Computed values

Crystal; Space group; System; Functional; Remark; Result
dissociation of adsorbed CCCHO into adsorbed CCCO and H on Ru(10-15); -; -; harmonic transition-state theory on optB88-vdW//rev-vdW-DF2; the same calculation in rev-vdW-DF2 missed its lab check on barriers; "decadic logarithm of the forward rate coefficient in s⁻¹ at 200 °C 8.3; decadic logarithm of the forward rate coefficient in s⁻¹ at 300 °C 9.3; decadic logarithm of the forward rate coefficient in s⁻¹ at 400 °C 9.9; lg(k_rev/s⁻¹) at 300 °C, site-normalised, unit coverages 6.5"
alpha-Al2O3; -; N–C complex (NO–CO), charge 0, spin 1/2, about C1 symmetry, nucleus: O with 4 Al at 1.83 to 1.97 Å, 2.55 Å from the atom with the most spin; DFT-HSE06; -; "¹⁷O isotropic hyperfine coupling constant -11.8 MHz; axial component of the ¹⁷O hyperfine tensor, (A∥ − A_iso)/2 -6.49 MHz; C_Q(¹⁷O) 2.93 MHz; quadrupole asymmetry parameter 0.40; atomic spin population (Voronoi partitioning) 0.037 electrons; local s-channel spin population (PAW-sphere projection) 0.002 electrons"
c-Si; -; divacancy (V2) (VSi–VSi), charge -1, spin 1/2, about Cs symmetry, nucleus: Si with 4 Si at 2.35 to 2.37 Å, 8.86 Å from the atom with the most spin, mean of 2 alike; PBEsol on HSE06 geometries; "the ground state is unsure; may not be the lowest state of this charge; another electronic state than HSE06's; may be spin-contaminated; not the lowest state that a search found"; atomic spin population (Voronoi partitioning) -0.001 electrons
amorphous TiO2 surface with an OH density of 4.1 nm⁻²; -; "reaction O-[C4H12NSi]* + Ru(EtCp)2 → O-Ru(EtCp)* + [C4H12NSi]EtCp* (Ru(EtCp)2 = bis(ethylcyclopentadienyl)ruthenium) at a full inhibitor layer of bis(dimethylamino)dimethylsilane (bound by SiMe2(NMe2)2 + H* → SiC4H12N* + C2H7N; 2.0 per nm²), in-plane cell area 1.46 nm²"; optB88-vdW//r2SCAN+rVV10; "not checked against measurements; one patch of a glass that a learned potential made"; "apparent activation energy relative to the separated reactants 2.24 eV; surface reaction barrier starting from the adsorbed state 3.27 eV; energy of the adsorbed products relative to the separated reactants 1.29 eV"
wurtzite Al0.83Sc0.17N with In on 8.33% of the cation sites; -; stress-free, one quasi-random Al36Sc8In4N48 cell, uniform polarization reversal through the layered hexagonal structure; DFT-r2SCAN; "the same calculation in r2SCAN+rVV10 missed its lab check; real films switch at far lower fields"; "intrinsic coercive field from the maximum slope of the switching path, forward 25.0 MV/cm; homogeneous-switching coercive field from the path's steepest slope, backward 24.4 MV/cm"
the Σ29 (730)[001] symmetric tilt grain boundary in rock-salt TiN; -; -; DFT-r2SCAN; -; radius of the largest interstitial hole, to the nearest nucleus 2.31 Å
CuAu-I Ga0.5Al0.5As; -; S-on-As substitution (SAs), ordered phase of the alloy; DD-RSH-CAM; this method missed its lab check; "highest stable charge state 1 e; minimum stable charge q_min 0.00 e"
the Σ19 (331)[1-10] symmetric tilt grain boundary in CsCl-type NiAl; -; -; LAK + Landauer transport; "the same calculation in r2SCAN missed its lab check on pure metals' clean boundaries; a lower structure may exist"; "Sharvin-corrected specific resistance 0.938 fΩ m²; ⟨R⟩, average electron reflection probability 49.5 %; Landauer conductance per unit area 0.5283 ×10¹⁵ S/m²"
bare W(110); -; Ru atom (bonded to 6 C, and to 3 W of the surface) of intact adsorbed Ru(EtCp)2, coverage 0.88 per nm²; r2SCAN on r2SCAN+rVV10 geometries; partly dissociated, with a bond stretched by over 18%; "Bader atomic charge q(Ru) in the electronic ground state 0.05 e; net Bader charge of the core-ionized ruthenium atom, core-hole charge included -0.21 e; number of electrons gained by the adsorbate on core-hole formation from Bader analysis, which overestimates the charge transfer 1.04"
Y in place of Hf at the 180° domain wall on (010) in polar orthorhombic (Pca21) HfO2; -; with the tetragonal pattern kept and the polar layers in register, at -1% biaxial strain across the polar axis, charge -1, defect at (0, 0, 0) of the non-polar parent's cell, one defect per 53 Å² of wall, wall moving with oxygen staying in its cation tetrahedron; r2SCAN on r2SCAN+rVV10 geometries; "not checked against measurements; uncorrected for its images' field, which can attract the wall"; "overall energy barrier for the domain wall to pass the defect, easier direction 0.439 eV; ΔE_barrier for the DW to pass the defect, overall, harder direction 0.471 eV"
monoclinic ZrO2; P21/c; La on Zr's site, charge 0, spin 1/2, about C1 symmetry, nucleus: Zr with 7 O at 2.04 to 2.26 Å, 3.18 Å from the atom with the most spin; r2SCAN on HSE06 geometries; "a lower, rearranged state exists; the isotropic part is numerically unsure by about 3 MHz; the isotropic part lacks core polarization; in a test radical the isotropic part was over 25% off the all-electron value"; ⁹¹Zr isotropic hyperfine coupling constant 4.33 MHz
Br2Ni; R-3m; -; rev-vdW-DF2; "not checked against measurements; open d shells are described poorly without a U"; Δ_fH at T = 298 K, harmonic, referenced to Ni(s) + Br2(g) at p(Br2) = 1 bar -0.579 eV atom⁻¹
freestanding (010)-oriented HfO2 thin film 6 cation layers thick, cut from the ferroelectric orthorhombic Pca2_1 phase; -; polar c axis, 1 × (3 O → 2 N) per 26 Å² cell on each surface; one-shot HSE06 on r2SCAN+rVV10 orbitals and geometries; "not checked against measurements; the k-mesh can miss a band edge"; mean electron affinity χ of the two faces, referenced to the bulk conduction band minimum 2.05 eV
polar Pca2₁ phase of HfO2 with 3.12 cat.% In and 3.12 cat.% Ta; -; at zero stress, one Hf30InTaO64 SQS realization, spatially uniform switching, roles of polar and spacer layers exchanged; r2SCAN+rVV10; "this method missed its lab check; real films switch at far lower fields"; "intrinsic coercive field from the maximum slope of the switching path, forward 15.7 MV/cm; homogeneous-switching coercive field from the path's steepest slope, backward 15.6 MV/cm"
amorphous Si3N4 film surface with NH2 and NH site densities of 4.3 and 4.3 nm⁻², respectively; -; "reaction [C4H7O2]* + Ru(EtCp)2 → EtCp* + [C4H7O2]Ru(EtCp) (Ru(EtCp)2 = bis(ethylcyclopentadienyl)ruthenium) at a full inhibitor layer of butanoic acid (bound by nPrCOOH + NH2* → C4H7O2* + NH3; 4.3 per nm²), less one molecule per cell,, in-plane cell area 1.16 nm²"; rev-vdW-DF2//r2SCAN+rVV10; "not checked against measurements; from a constrained structure, not a true saddle; its edge-sharing tetrahedra may be unusually reactive; one patch of a glass that a learned potential made; the slab has a lower form"; "apparent activation energy relative to the separated reactants 4.61 eV; surface reaction barrier starting from the adsorbed state 5.30 eV"
Pt(PF3)2⁺ + PF3 dissociation channel of isolated Pt(PF3)3⁺; -; -; ωB97M-V//ωB97X-D3(BJ); not checked against measurements; fragmentation energy at 0 K 1.35 eV
solid Al3(NMe2)3H6; -; molecular crystal, space group P21/c, 4 formula units per primitive cell; rev-vdW-DF2; "this method missed its lab check on differences between like compounds; melting and decomposition are ignored; this method overstates metal-organics' vapor pressures, on average over tenfold; this functional's sublimation energies depend on the pseudopotentials"; "log10 of the vapor pressure in Pa at 25 °C -2.7; log10 of the vapor pressure in Pa at 100 °C 0.8; log10 of the vapor pressure in Pa at 150 °C 2.5; log10 of the vapor pressure in Pa at 200 °C 3.7; sublimation point at 1 Torr 411 K"
cubic AlN (110) slab model (rock salt, Fm-3m, 3 cation layers, no substrate); -; without adsorbed species; PBEsol on r2SCAN+rVV10 geometries; not checked against measurements; energy of the crystal that it was cut from relative to the bulk wurtzite (P63mc) phase 207.2 meV per cation
formation of the OsOF⁺/F⁻ ion pair in electron collisions with free OsOF2 molecules; -; -; PBE0-D3(BJ)//ωB97X-D3(BJ); "not checked against measurements; a ground state's spin is unsure"; thermodynamic threshold (T = 0 K) 11.07 eV
gas-phase dissociative electron attachment e⁻ + RhCp(CO)(CNMe) → RhCp(CO)⁻ + CNMe; -; CNMe: methyl isocyanide; r2SCAN-D4//ωB97X-D3(BJ); not checked against measurements; thermodynamic threshold (T = 0 K) 0.95 eV
intermediate complex in the gas-phase protolytic reaction between MoO2I2 and N2H4 forming MoO2(NH2NH)I and HI; -; total spin 0, its only reacting bonds being the reactant-side H-N and the product-side Mo-N; ωB97X-D3(BJ); -; "Mo-I bond length (bond that breaks during the reaction) 4.31 Å; Mayer bond order for the molybdenum–iodine bond that undergoes cleavage in the reaction 0.04; H-N bond length (bond that breaks during the reaction) 1.07 Å; Mayer bond order for the hydrogen–nitrogen bond that undergoes cleavage in the reaction 0.77; d(Mo–N) for the bond formed by the reaction 2.11 Å; Mayer bond order of the Mo–N bond formed in the reaction 1.11"
amorphous SiO2 surface with an OH density of 4.1 nm⁻²; -; "reaction MoF6 → MoF5* + F* at a full inhibitor layer of ethanol (bound by EtOH + OH* → C2H5O* + H2O; 3.4 per nm²), less one molecule per cell,, A = 1.45 nm², P = 10 Pa"; transition-state theory on rev-vdW-DF2//r2SCAN+rVV10; "not checked against measurements; a product has no bond to the surface, and might desorb; one patch of a glass that a learned potential made; the product can fall back, so it assumes a further step that takes 1 s; the slab has a lower form; with estimated vibrations"; "log10 of the net rate per site in s⁻¹ at 250 °C, ignoring competing reactions -8.2; log10 of the net rate per site in s⁻¹ at 400 °C, ignoring competing reactions -8.8; log10 of the net rate per site in s⁻¹ at 550 °C, ignoring competing reactions -9.7"
the aqueous oxidation of the Ge-Sn bond of GeH3-SnH3 (a cluster model of GeSn) by H2O2; -; 3 further explicit waters, etchant at 1 mol/L, one-step oxidation; LC-ωPBE-D3(BJ)/SMD//B3LYP-D4; this method missed its lab check; "activation free energy at 25 °C (largest rise from the reactants or any earlier minimum) 180.2 kJ/mol; log10 of the pseudo-first-order Eyring rate constant per bond in s⁻¹ at 25 °C and 1 mol/L etchant -18.8"
vacancy-compensated Lu-doped Pca2₁ ZrO2, Lu on 12.5% of cation sites and vacancies on 3.12% of O sites; -; at zero stress, one Zr28Lu4O62 SQS realization, spatially uniform switching, roles of polar and spacer layers exchanged; r2SCAN+rVV10; -; "cell volume per cation at the saddle point 34.39 Å^3; theoretical electronic band gap (at the transition state) 3.8 eV"
a-InGaZnO4 (cooling rate 3 K/ps); -; "O atom (neighbours Ga at 2.01 Å (which has 5 O), In at 2.06 Å (5 O), Zn at 2.10 Å (4 O), In at 2.19 Å (6 O); 3.85 Å from the defect) at interstitial H (charge -1; as H on metal; nearest metals In at 1.8 Å, Ga at 2.1 Å, Ga at 2.6 Å, Ga at 2.8 Å and Ga at 2.8 Å)"; DFT-r2SCAN; "such values missed their lab check; a learned potential made the glass; usually not the lowest form at this charge; includes a lasting rearrangement of the glass"; "¹⁷O C_Q 3.09 MHz; η (EFG) 0.50"
B(O)H⁺ → O⁺ + BH in the gas phase; -; -; ωB97M-V//ωB97X-D3(BJ); "not checked against measurements; unsure, as CCSD(T) disagrees"; fragmentation energy at 0 K 10.26 eV
CH3C(O)CHCCHC* + O* → CH2C(O)CHCCHC* + OH* step on the (111) surface of Ir; -; -; optB88-vdW//rev-vdW-DF2; not checked against measurements; reaction energy E_rxn, non-interacting separate adsorbates 0.17 eV
the gas-phase dissociative electron attachment e⁻ + IrCp(N2) → Ir(N2) + Cp⁻; -; -; PBE0-D3(BJ)//ωB97X-D3(BJ); not checked against measurements; thermodynamic threshold (T = 0 K) 1.82 eV
wurtzite BeO; -; Si in an interstitial position (Si_i); G0W0@r2SCAN + r2SCAN relaxation energies; "a lower state may be missing; an unsure finite-size correction; the host's gap may be too narrow; not converged with the cell's size; not checked against measurements"; "E(4+/2+) - E_VBM 4.61 eV; E(2+/0) - E_VBM 7.06 eV"
cyclo[CH2CH2CH2CH2CH2]_ads → cyclo[CH2CH2CH2CH2CH]_ads + H_ads at the molybdenum (110) surface; -; -; harmonic transition-state theory on rev-vdW-DF2; this method missed its lab check on barriers; "decadic logarithm of the forward rate coefficient in s⁻¹ at 200 °C 7.0; decadic logarithm of the forward rate coefficient in s⁻¹ at 300 °C 7.9; decadic logarithm of the forward rate coefficient in s⁻¹ at 400 °C 8.5; lg(k_rev/s⁻¹) at 300 °C, site-normalised, unit coverages 1.9; log10 of the probability of reaction per surface impingement from the gas at 300 °C -3.2"
amorphous indium gallium zinc oxide with an atomic ratio of In:Ga:Zn = 10:1:1; -; O atom (bonded to 4 In at 2.08 to 2.24 Å), quenched sample no. 4, free of defects; LAK on r2SCAN geometries; "such values missed their lab check; a learned potential made the glass"; ¹⁷O C_Q -3.17 MHz
Ir_2 cluster adsorbed on Cu(100); -; putative global minimum, unreacted with the surface; r2SCAN+rVV10; this method missed its lab check; "per-atom dissociation energy of the supported cluster into isolated adatoms 0.55 eV; adatom detachment energy (one atom, final state an isolated adatom) 1.10 eV; formation energy per metal atom (reference: bulk metal) 2.00 eV; average binding energy per atom of the supported cluster, free-atom reference (positive = bound) 5.57 eV"